{"compound": "AlTi₂C", "space_group": "P6₃/mmc", "system": "bound Ar–vacancy pair, with the vacancy on the Al site,, Ar next to 6 Ti and 6 Al", "method": "r2SCAN", "lowest of the three local vibrational mode energies of Ar (host atoms fixed) [meV]": 15, "Ar LVM energy (middle of 3 modes, fixed host) [meV]": 23, "ħω_max of the three Ar modes (fixed host) [meV]": 23}